First-principles data

[HSE] monoclinic yttrium scandium aluminum nitride (Y4ScAlN6) (C2/m, no. 12): average bond length from Sc to its 6 closest atoms = 2.306 Å, average bond length from Al to its 6 closest atoms = 2.284 Å
[r²SCAN] ScAlBi2O6 (Cm): average bond length from Sc to its 6 closest atoms = 2.105 Å, average bond length from Al to its 6 closest atoms = 1.952 Å
[r²SCAN] monoclinic lutetium scandium tantalum oxide (LuScTa2O8) (P2, no. 3): average bond length from Sc to its 6 closest atoms = 2.143 Å, average bond length from Lu to its 6 closest atoms = 2.217 Å
[r²SCAN] MgSc2HfN4 (P2/m): average bond length from Sc to its 6 closest atoms = 2.244 Å